Formula & Space group & Functional & Result \\
\hline
Ba₃Nb₂O₇(O₂) & P1 & r2SCAN & theoretical density 5.43 g/cm3; cohesion energy 6.09 eV per atom \\
Sc₂Pd₃Ga & P3̄m1 & r2SCAN & volume 16.6 A^3/atom \\
WMoNi₂P₄ & P6̄m2 & r2SCAN & theoretical density 8.05 g/cm3; E_hull (compound itself excluded from the hull) 104 meV per atom; cohesion energy 5.02 eV per atom; density of states at the Fermi level 0.10 per eV per atom \\
Zr₂Fe₃Ni & P4̄3m & r2SCAN & theoretical density 7.72 g/cm3; E_hull (compound itself excluded from the hull) 50 meV per atom; cohesion energy 5.22 eV per atom; density of states at the Fermi level 0.86 per eV per atom \\